DFT results

r2SCAN+rVV10 predicts that a free-standing (101) film of 8 cation layers cut from polar orthorhombic (Pca21) ZrO2 (polar axis c, with 3 × (O added as a peroxide) on each face per 37 Å² cell) (remark: not checked against measurements; includes the effect of the field from its faces' net charge) has a surface excess stress per side of the slab, parallel to the 5.06 Å cell axis (negative if compressive) of -1.83 N/m, an excess stress per surface transverse to the 5.06 Å cell edge (positive values tensile) of 3.26 N/m and an excess shear stress abs(σ12) per slab surface (axis 1 along the 5.06 Å lattice vector) of 0.49 N/m.